Computed values

hafnon (hafnium orthosilicate), silicon vacancy, charge 0, spin 1, about C1 symmetry, nucleus: O with 2 Hf at 1.97 Å, 2.38 Å from the atom with the most spin by DD-PBE0 on HSE06 geometries (remark: a lower, rearranged state exists; the state is in doubt) => ¹⁷O isotropic hyperfine coupling constant -9.00 MHz, ¹⁷O anisotropic HFCC A_aniso (A∥ = A_iso + 2A_aniso) -4.69 MHz, ¹⁷O NQCC -1.22 MHz, integrated spin magnetization in the atom's Voronoi volume 0.056 electrons
RP-type layered perovskite Sr₃Zr₂O₇, at equilibrium lattice parameters by DFT-PBEsol (remark: not checked against measurements) => energy relative to 2 perovskite SrZrO3 + 1 rock-salt SrO 70.6 meV per formula unit
an isolated pair of neutral Xe and Ta atoms, lowest electronic state found, spin-unrestricted by scalar-relativistic LDA (remark: unlike r2SCAN's) => excess of α over β electrons at an interatomic distance of 0.5 Å 3, excess of α over β electrons at an interatomic distance of 1.8 Å 3, excess of α over β electrons at an interatomic distance of 2 Å 3, excess of α over β electrons at an interatomic distance of 2.2 Å 3, excess of α over β electrons at an interatomic distance of 2.4 Å 3, excess of α over β electrons at an interatomic distance of 2.6 Å 3
4H-silicon carbide, complex of boron at the carbon position and an interstitial fluorine atom, most stable geometry for each charge state by hybrid DFT (HSE06) (remark: not checked against measurements) => (+2/+1) charge transition level above the VBM at -1.5% hydrostatic volume change 0.416 eV, (+2/+1) charge transition level above the VBM at +1.5% hydrostatic volume change 0.404 eV, CTL (+2/+1) from the valence band edge at -1% strain, [100] uniaxial loading, most favourable orientation 0.257 eV, CTL (+2/+1) from the valence band edge at +1% strain, [100] uniaxial loading, most favourable orientation 0.457 eV
dissociation of Mo(cyclo[CCHCHCHCHCH])(C₆H₆)* into Mo(C₆H₆)* and cyclo[CCHCHCHCHCH]* on the Si-terminated Mo₃Si(110) surface by r²SCAN+rVV10//rev-vdW-DF2 (remark: this method puts whole depositions too far uphill) => energy of reaction with all species adsorbed separately -0.62 eV
bare (0001) face of beta-Si₃N₄, N atom (in C9H24HfN3; bonded to 2 C and Hf) of the adsorbed product of the step Hf(NEtMe)4 → Hf(NEtMe)3* + NEtMe*, θ = 0.67 nm⁻² by r²SCAN ΔSCF on r²SCAN+rVV10 geometries (remark: not checked against measurements; the surface is metastable, as it has a lower form; the product may have lower forms) => N 1s CLS (reference: N bound to 2 C and 1 Hf in gas-phase TEMAHf) 1.76 eV, N 1s binding energy shift excluding final-state screening, with respect to N bonded to 2 C and Hf in gas-phase TEMAHf 2.77 eV, ΔBE_final-state(N 1s) relative to N bonded to 2 C and Hf in TEMAHf(g) -1.01 eV
Ag–I pair (neutral atoms, isolated), lowest state found, referenced to the free atoms by scalar-relativistic r²SCAN (remark: not checked against measurements) => interaction potential at an internuclear distance of 0.35 Å 9223.7 eV, interaction potential at an internuclear distance of 0.4 Å 6408.1 eV, interaction potential at an internuclear distance of 0.45 Å 4650.4 eV, interaction potential at an internuclear distance of 0.5 Å 3456.9 eV, interaction potential at an internuclear distance of 0.6 Å 1962.4 eV, interaction potential at an internuclear distance of 0.7 Å 1138.4 eV
dimerized Si(100) (2×1) fully covered by NH₂/H pairs, one per dimer, with the NH₂ groups in line along one side of the row, O atom (in CO; bonded to C; accepting an H bond from N) of reacted CO (turned into CH2NO (with NH2 from the slab, on Si)), θ = 0.85 nm⁻² by r²SCAN ΔSCF on r²SCAN+rVV10 geometries (remark: not checked against measurements; other products may be lower; less sure, as electrons probably drifted into a level that the hole pulls down) => O 1s core-electron binding energy shift (ΔCEBE) relative to O bound to C in an isolated CO molecule -7.69 eV, O 1s BE shift due to final-state effects, referenced to O bound to C in CO vapor -3.91 eV
amorphous In-Ga-Zn-O (In:Ga:Zn = 2:1:2), Zn atom (neighbours O at 1.97, 2.03, 2.03 and 2.09 Å; nearest metal In at 2.90 Å; 2.15 Å from the defect) at an O vacancy (charge +2; the missing O was bonded to 1 Ga and 3 Zn; nearest metals Ga at 2.1 Å, Zn at 2.2 Å, Zn at 2.3 Å, Zn at 2.7 Å and Zn at 3.2 Å) by r²SCAN ΔSCF (remark: not checked against measurements; a learned potential made the glass; includes a lasting rearrangement of the glass; without the cell's charged background, about 0.2 eV higher per unit of positive charge) => Zn 2p chemical shift in binding energy, referenced to the average of all Zn sites in the defect-free film 0.36 eV
polar orthorhombic (Pca21) ZrO2 with La on 6.25% of the cation sites and compensating vacancies on 1.56% of the O sites, with the dopants filling adjacent cation planes in turn, normal to the polar phase's b axis, stress-free, Zr30La2O63 cell, uniform polarization reversal through the tetragonal structure by DFT (r2SCAN) (remark: not checked against measurements) => barrier height for polarization switching 40.0 meV per formula unit, total energy change on polarization reversal with the dopant configuration frozen 22.7 meV per formula unit, half of the polarisation reversal 2P_s along the c-axis 45.1 μC/cm2
an O vacancy holding one H in amorphous In-Ga-Zn oxide (In:Ga:Zn = 1:1:2), Fermi level at the conduction band minimum, against ½O2 and ½H2 by HSE06 (relaxed in HSE06) (remark: a learned potential made the glass; not checked against measurements; some of its traps are shallow in r2SCAN, and may ionise in a larger cell) => σ of the defect formation energy E^f over all sampled sites for q = -1 0.52 eV
hydroxylated (101) face of α-cristobalite SiO₂ with 4.9 OH nm⁻² present as single silanols, band of the antisymmetric Mo-Cl stretch of Cl bonded to Mo (the lower in wavenumber of 2 such; one mode per cell) at the reacting site before the step O-MoCl4* + H2O + H2O → O-MoCl3(OH)* + HCl + H2O (earlier: MoCl5 binds at O-H and loses Cl as HCl), cell area 1.6 nm² by DFT-PBEsol (remark: not checked against measurements; less sure, as it couples to atoms that were held) => IR intensity per cell with the field normal to the surface 3.8 km/mol
a-In-Ga-Zn-O (In:Ga:Zn = 3:1:2) containing an H_i defect, 168-atom model no. 2 by DFT (r2SCAN) (remark: a learned potential made the glass; not checked against measurements; the RPA puts such levels lower in energy) => depth of the (+1/-1) level below the conduction band edge with each charge state at its most stable site and only the hydride counted at -1 -1.24 eV, (+1/-1) charge transition level below the conduction band minimum, between the most stable site of each charge state -1.08 eV
interstitial fluorine in amorphous InGaZnO₄, site where it relaxes to a fluoride ion in charge state -1, d(F–Zn) = 1.96, 2.38 Å, d(F–In) = 2.11 Å, EF = E_CBM, μ_F = ½E(F₂) by hybrid DFT (HSE06) (remark: a learned potential made the glass; not checked against measurements; one site in one model) => defect formation energy E^f[X^q] for q = -1 -2.96 eV
gas-phase dissociative ionization e⁻ + YCl3(NHMe2) → YCl2(NHMe2)⁺ + Cl + 2 e⁻ by B2GP-PLYP-D3(BJ)//ωB97X-D3(BJ) (remark: not checked against measurements) => minimum energy thermochemically required for the reaction at 0 K 11.16 eV
the gas-phase reaction Ti(NMe2)4 + NH3 → Ti(NH2)(NMe2)3 + HNMe2 by transition-state theory on CCSD(T)//PBE0-D3(BJ) (remark: not checked against measurements; the barrier from the reactants' complex may be much higher) => log10 of the pseudo-first-order rate constant in s⁻¹ at 100 Pa of co-reactant and 200 °C -3.5, log10 of the pseudo-first-order rate constant in s⁻¹ at 100 Pa of co-reactant and 300 °C -2.4, log10 of the pseudo-first-order rate constant in s⁻¹ at 100 Pa of co-reactant and 400 °C -1.6
substrate-free film of 4 cation layers cut parallel to (001) from crystalline GeO₂ of the α-PbO₂ structure type (Pbcn), orientation given in the axes of a 4.3 × 5.3 × 4.8 Å cell, both faces clean by LDA on r²SCAN+rVV10 geometries (remark: not checked against measurements) => E_rel of the parent bulk (ref. bulk rutile, P42/mnm) 91.3 meV per cation
one Cu atom on free-standing monolayer 1H-MoS2 with two neighbouring empty S columns by r²SCAN+rVV10 (remark: not checked against measurements; leaving the opening costs more) => through-sheet diffusion barrier from where the atom lands 1.51 eV
thermal ALD of PtSi on Si-terminated PtSi(011) (axes b < a < c) from Pt(CH2CHCH2)2, then SiCl4, then H2, doses: 10 Pa for 2 s then 100 Pa for 10 s then 100 Pa for 10 s, with 5 s purges by a mean-field microkinetic model on r²SCAN+rVV10//rev-vdW-DF2 (worse than guessing on published processes) (remark: this model missed its lab check; growth from the precursor alone may be false; the model has no sink for the precursor's carbon, so any that stays limits growth; saturation is unsure, as dense layers rebuild the surface; self-limited growth, off the film's composition, with solid C favoured) => net Pt loading per cycle at T = 300 °C 1.2 atoms/nm², net Si loading per cycle at T = 300 °C 0.00 atoms/nm², net Pt loading per cycle at T = 400 °C 2.5 atoms/nm², net Si loading per cycle at T = 400 °C 0.00 atoms/nm²
reaction Rh(EtCp)* + O* → Rh(cyclo[C(CHCH3)CHCHCHCH])* + OH* on Rh(111) by rev-vdW-DF2 (remark: this method missed its lab check; the barrier may be too low, as DFT didn't follow the whole path) => transition-state energy relative to the separately adsorbed reactants 1.04 eV
reaction Pt(CH3)3Cp(g) + 2 H2(g) → Pt(s) + CpH(g) + 3 CH4(g) by optB88-vdW//rev-vdW-DF2 (remark: this method missed its lab check, putting depositions too far uphill) => reaction energy (electronic) -3.33 eV, Gibbs free energy of reaction at 200 °C and 1 bar partial pressure of each gas -3.71 eV, Gibbs free energy of reaction at 300 °C and 1 bar partial pressure of each gas -3.83 eV, Gibbs free energy of reaction at 400 °C and 1 bar partial pressure of each gas -3.94 eV
β-Ga2O3 (C2/m), Al on Ga's site next to interstitial O, charge +1, spin 1/2, on the Ga site with 6 O at a mean 2.00 Å, about C1 symmetry by DD-PBE0 on HSE06 geometries => summed spin population Σρ(Al) 0.00 electrons, summed spin population Σρ(Ga) -0.01 electrons, summed spin population Σρ(O) 1.01 electrons
surface reaction Ta(NH₂)Cl₃(a) → Ta(NH₂)Cl₂(a) + Cl(a) on the N termination of ε-TaN(10-11) by rev-vdW-DF2 (remark: this method puts whole depositions too far uphill) => energy of reaction with all species adsorbed separately -0.63 eV
S–La pair (neutral atoms, isolated), lowest state found, referenced to the free atoms by scalar-relativistic ωB97M-V (remark: not checked against measurements) => interaction potential at an internuclear distance of 1.2 Å 72.49 eV, interaction potential at an internuclear distance of 1.3 Å 47.28 eV, interaction potential at an internuclear distance of 1.4 Å 29.79 eV, interaction potential at an internuclear distance of 1.5 Å 17.85 eV, interaction potential at an internuclear distance of 1.6 Å 9.630 eV, interaction potential at an internuclear distance of 1.8 Å 0.216 eV